{"formula": "Na2Sr2Ag15", "sg": "R-3m, no. 166", "case": "(01-12) slab", "xc": "r2SCAN", "E_surf [J/m^2]": 0.8}
{"formula": "MgBe2N2", "sg": "I4/mcm, no. 140", "xc": "HSE06", "computed smallest direct band-gap energy E_g,dir [eV]": 4.29}
{"formula": "GaAl3N4", "sg": "Pm", "xc": "r2SCAN, of the electrons alone, at long wavelengths", "double refraction": 0.038, "n": 2.115}
{"formula": "BaCa2MgSi2O8", "sg": "P-3, no. 147", "xc": "ensemble Monte Carlo (on r2SCAN's valleys corrected by HSE06)", "transient electron drift velocity averaged over the initial 50 nm at 300 kV/cm [10⁷ cm/s]": 1.07, "electron drift velocity at 300 kV/cm [10⁷ cm/s]": 1.09}
{"formula": "AgHg2GaSe4", "sg": "Cm", "xc": "HSE06", "electron Fermi-surface complexity factor calculated with the HSE06 hybrid functional": 0.9, "HSE06 conduction-band effective mass in the light-mass direction [m_0]": 0.08, "effective mass m* of electrons along the axis of largest mass from the HSE06 hybrid functional [m_0]": 0.15, "smallest HSE06-calculated vertical energy difference between the electron band and the next band near the CB edge [eV]": 0.88, "assured electron complexity factor (HSE06)": 0.9, "assured conduction-band density of states effective mass at the HSE06 level [m_0]": 0.10}
{"formula": "Y3AlN", "sg": "Pm-3m, no. 221", "xc": "r2SCAN", "calculated density [g/cm^3]": 4.71, "formation energy ΔE_cp relative to the most competing phases [meV atom⁻¹]": -74, "cohesive energy of the solid [eV per atom]": 5.21, "Fermi-level density of states [per eV per atom]": 0.40}
{"formula": "GeSi3", "sg": "P-4m2", "xc": "r2SCAN", "mean atomic volume [Å³ per atom]": 21}
{"formula": "LiSrN", "sg": "P42/mmc", "case": "(101) surface", "xc": "r2SCAN+rVV10", "remark": "may be polar", "E_surf [J/m^2]": 0.9}
{"formula": "wurtz-stannite Ag2CdGeS4", "xc": "r2SCAN", "calculated density [g/cm^3]": 4.77, "formation energy ΔE_cp relative to the most competing phases [meV atom⁻¹]": -10, "cohesive energy of the solid [eV per atom]": 3.24, "expt.": "density 4.8334 g/cm³ (orthorhombic, Pmn2_1, X-ray density)"}
{"formula": "CuGaSiSe4", "sg": "I-4, no. 82", "xc": "strained cells' levels (r2SCAN, without spin-orbit coupling)", "deformation potential Ξ of the conduction band [eV]": 5.7}
{"formula": "Ca3Cu2O5", "sg": "Immm, no. 71", "xc": "r2SCAN+U", "remark": "without scattering by spins", "r2SCAN+U phonon thermal conductivity in the a direction at 300 K from Boltzmann transport theory [W/m·K]": 7.46, "b-axis κ_L at 300 K from the phonon BTE with r2SCAN+U [W/m·K]": 8.65, "lattice thermal conductivity along the c axis at 300 K (BTE, r2SCAN+U) [W/m·K]": 6.01, "r2SCAN+U Boltzmann-transport lattice thermal conductivity κ_l along the highest-κ direction at 300 K [W/m·K]": 8.65, "directionally averaged isotopically pure lattice thermal conductivity κ_lat at 300 K from the Boltzmann transport equation with r²SCAN+U [W/m·K]": 7.45}
{"formula": "CaNb4VO12", "sg": "P1, no. 1", "xc": "Boltzmann equation in r2SCAN+U", "off-diagonal share of the phonon thermal conductivity at 300 K (Hubbard-corrected r2SCAN) [%]": 17.3, "mean phonon Γ/ω (r2SCAN+U, 300 K) [%]": 2.9}